[r²SCAN] Zr3Co4Si4 in #71, -2.4% biaxial strain in the (001) plane, other dimensions held: computed E_gap = 0.00 eV
[GGA-PBEsol] Hg2Mg3S4Se in I-4m2: c13 = 49.78 GPa, c33 = 63.87 GPa, c44 = 23.65 GPa, Poisson's ratio (Hill) = 0.368, longitudinal wave velocity of the polycrystalline aggregate = 4.099 km/s, transverse sound velocity vt of the polycrystalline aggregate = 1.872 km/s
[GGA-PBEsol] TlAgCdS2 in #13: effective mass of electrons = 0.39 m0
[HSE] Cu2Ge in #225: N(E) within ~0.2 eV of EF = 0.303 states/eV per atom, ⟨vF⟩ = 12.96 10⁵ m/s
[DFT-LDA] Zr2CoSb in #11: N(E) within ~0.2 eV of EF = 0.812 states/eV per atom
[BEEF-vdW] La3YAu4Si4 in #12: formation energy = -0.78 eV atom⁻¹
[r²SCAN] MnAgCuAl in #216, -2% biaxial strain in the (001) plane: magnetic moment = 0.99 μ_B/atom
[r²SCANh] Cu2CdTiSe4 in #38 (remark: doubtful: it includes the strain energy of another functional's geometry): total-energy difference E − E(ordered I-42m) = 76.28 meV/atom
[MS-B86bl] MoAu5 in #189: magnetic moment = 0.16 μ_B/atom
[r²SCAN] NbSiC2 in Pmc21: N(E) within ~0.2 eV of EF = 0.388 states/eV per atom
[PET-OMat-S (machine-learned potential)] Mg2Hg3SSe4 in R3m: cell volume per atom = 28.5 Å³ per atom
[GGA-PBEsol] Ba2CoPO6 in #225, spins ferromagnetic: formation energy = -2.08 eV atom⁻¹
[HSE] MgBi2O6 in C2/m: strong-absorption edge at α = 10 × 10⁴ cm⁻¹ = 2.458 eV, R at 589 nm = 19.26 %, optical constant n at 589 nm = 2.536, Im(ñ) at 589 nm = 0.245, optical constant n at 193 nm = 1.920, Im(ñ) at 193 nm = 0.773
[r²SCAN] EuAgAl3 in I4mm: magnetic moment = 1.39 μ_B/atom
[PET-OMAD-S (machine-learned potential)] CoIr3 in Pm-3m, -2.4% biaxial strain in the (001) plane: cell volume per atom = 12.8 Å³ per atom
[PET-MAD-S 1.6 (machine-learned potential)] Si6CSn4Ge in P1, -0.5% biaxial strain in the (010) plane: E_strain = 0.588 meV/atom, ⟨σ∥⟩ (tension positive) = -0.806 GPa
[r²SCAN] Ba4N2HCl in #166: calculated density = 4.932 g/cm³, average nearest-neighbour interatomic distance = 2.873 Å, unit-cell parameter a = 4.055 Å, c = 43.54 Å, average distance from the Ba site to the atoms in its nearest-neighbour shell = 2.860 Å
[r²SCAN] alpha-BaZrP2O8 in #12 (remark: doubtful): harmonic mean of the directional hole effective masses = 2.887 m0
[vdW-DF3-opt2] C10H2Br2O2S2 in #15: harmonic mean of the directional hole effective masses = 1.887 m0
[r²SCAN] V2MoTe6 in C2/m, +1.5% uniaxial strain along [100], other dimensions held (remark: doubtful): N(E) within ~0.2 eV of EF = 0.353 states/eV per atom
[r²SCAN] Mn4Si7 in #116, -1.6% uniaxial strain along [001]: mean lateral strain ε_lat = 0.323 %
[GGA-PBEsol] AuSnP in #5, on the lattice of AuSnAs: computed E_gap = 0.00 eV
[HSE12] TiAg2Al5 in #139: computed E_gap = 0.00 eV
[MACE-MPA-0+D3(BJ) (machine-learned potential)] Ba4Hf3S10 in I4/mmm, +1.2% shear strain between [100] and [001]: E_strain = 0.249 meV/atom, τ = 0.266 GPa
[GGA-PBEsol] CrMoPt6 in #187: spin polarization near the Fermi level = 28.44 %, Hill-averaged shear modulus GH = 92.71 GPa, E_VRH = 250.1 GPa, c11 = 436.7 GPa, c12 = 196.6 GPa, c13 = 199.8 GPa
[HSE] Sn2NbPbO6 in #99: N(E) within ~0.2 eV of EF = 0.103 states/eV per atom
[GGA-PBEsol] Cd2ZnTe3 in #156: bulk elastic modulus = 44 GPa
[r²SCAN] La2Fe2O3S2 in #139, +2.4% uniaxial strain along [110], other dimensions held: magnetic moment = 0.89 μ_B/atom
[SevenNet-l3i5+D3(BJ) (machine-learned potential)] C6H9InF3NO in #14: lowest optical-branch frequency at the BZ center (negative for an imaginary mode) = 29.20 cm^-1
[HSE] TaW2Ti4Cr2 in #12: N(E) within ~0.2 eV of EF = 0.854 states/eV per atom
[GGA-PBEsol] Zr2CoRh in #65: N(E) within ~0.2 eV of EF = 0.907 states/eV per atom
[BLYP] In2VF6 in C2/m, spins alternating (001) planes: highest spin magnetic moment among all atomic sites = 1.005 μB